Computed values

r²SCAN+SOC gives Ni6V7 [R-3m] a MAE density of 0.29 MJ/m³ and a magnetocrystalline anisotropy energy of 0.072 meV per magnetic atom. r²SCAN+SOC gives Rh2NiBa [R3m] a MAE density of -1.67 MJ/m³ and a magnetocrystalline anisotropy energy of -0.31 meV per magnetic atom. r²SCAN+SOC predicts that ZnNi4Mn [C2/m] has a MAE density of 0.64 MJ/m³, a magnetocrystalline anisotropy energy of 0.090 meV per magnetic atom, an anisotropy field of 1.7 T, a magnetic hardness parameter of 0.95 and an upper bound on (BH)_max of 174 kJ/m³. r²SCAN+SOC gives Ni8Co2V [C2/m] a MAE density of 0.28 MJ/m³, a magnetocrystalline anisotropy energy of 0.023 meV per magnetic atom, an anisotropy field of 1.0 T, a magnetic hardness parameter of 0.84 and an upper bound on (BH)_max of 99 kJ/m³. r²SCAN+SOC gives LaCo2Zn [R-3m] a MAE density of -0.23 MJ/m³ and a magnetocrystalline anisotropy energy of -0.054 meV per magnetic atom. r²SCAN+SOC gives Rh2NiFe [P4/mmm] a MAE density of 1.19 MJ/m³, a magnetocrystalline anisotropy energy of 0.19 meV per magnetic atom, an anisotropy field of 2.4 T, a magnetic hardness parameter of 0.97 and an upper bound on (BH)_max of 314 kJ/m³. r²SCAN+SOC gives Pt9Mn2Zr [P4/mmm] a MAE density of 0.048 MJ/m³ and a magnetocrystalline anisotropy energy of 0.028 meV per magnetic atom. r²SCAN+SOC gives Fe2BaF8 [C2] a MAE density of 0.0077 MJ/m³ and a magnetocrystalline anisotropy energy of 0.0037 meV per magnetic atom. r²SCAN+SOC predicts that Ni5Ca [Imma] has a MAE density of 0.85 MJ/m³, a magnetocrystalline anisotropy energy of 0.085 meV per magnetic atom, an anisotropy field of 5.7 T, a magnetic hardness parameter of 2.75 and an upper bound on (BH)_max of 28 kJ/m³. r²SCAN+SOC gives CrW2V3 [Cmmm] a MAE density of 0.12 MJ/m³ and a magnetocrystalline anisotropy energy of 0.031 meV per magnetic atom. r²SCAN+SOC predicts that Ba2AlRuO6 [R-3m] has a MAE density of -0.17 MJ/m³ and a magnetocrystalline anisotropy energy of -0.14 meV per magnetic atom. r²SCAN+SOC predicts that FeMnCr2 [Pmmm] has a MAE density of 0.22 MJ/m³, a magnetocrystalline anisotropy energy of 0.023 meV per magnetic atom, an anisotropy field of 0.80 T, a magnetic hardness parameter of 0.75 and an upper bound on (BH)_max of 99 kJ/m³. r²SCAN+SOC predicts that NiCoCaAs2 [I-4m2] has a MAE density of 0.46 MJ/m³, a magnetocrystalline anisotropy energy of 0.23 meV per magnetic atom, an anisotropy field of 4.8 T, a magnetic hardness parameter of 3.16 and an upper bound on (BH)_max of 11 kJ/m³. r²SCAN+SOC gives CuPt3Fe [C2/c] a MAE density of 0.36 MJ/m³ and an anisotropy field of 1.3 T. r²SCAN+SOC predicts that RuMnCr2N [Amm2] has a MAE density of 1.77 MJ/m³. r²SCAN+SOC gives Ti4Nb3Sn [P4/mmm] a MAE density of -0.30 MJ/m³ and a magnetocrystalline anisotropy energy of -0.066 meV per magnetic atom. r²SCAN+SOC predicts that CrFe2Rh9 [P4/mmm] has a MAE density of 0.13 MJ/m³, a magnetocrystalline anisotropy energy of 0.043 meV per magnetic atom, an anisotropy field of 0.65 T, a magnetic hardness parameter of 0.81 and an upper bound on (BH)_max of 48 kJ/m³. r²SCAN+SOC predicts that Cu3MnZr4 [P4/mmm] has a MAE density of -0.13 MJ/m³ and a magnetocrystalline anisotropy energy of -0.12 meV per magnetic atom. r²SCAN+SOC gives V3Au2 [I4/mmm] a MAE density of 0.15 MJ/m³ and a magnetocrystalline anisotropy energy of 0.037 meV per magnetic atom. r²SCAN+SOC gives VAl2F9 [P-3m1] a MAE density of -0.17 MJ/m³ and a magnetocrystalline anisotropy energy of -0.16 meV per magnetic atom. r²SCAN+SOC gives Ir2FeY2 [Immm] a MAE density of 4.44 MJ/m³ and a magnetocrystalline anisotropy energy of 2.7 meV per magnetic atom. r²SCAN+SOC predicts that MnLaSb2 [P4/nmm] has a MAE density of 0.28 MJ/m³ and a magnetocrystalline anisotropy energy of 0.19 meV per magnetic atom. r²SCAN+SOC predicts that PtFe4Ti5 [P4/mmm] has a MAE density of 0.37 MJ/m³ and a magnetocrystalline anisotropy energy of 0.081 meV per magnetic atom. r²SCAN+SOC predicts that GaFe2 [Pnma] has a MAE density of 0.69 MJ/m³ and a magnetocrystalline anisotropy energy of 0.080 meV per magnetic atom.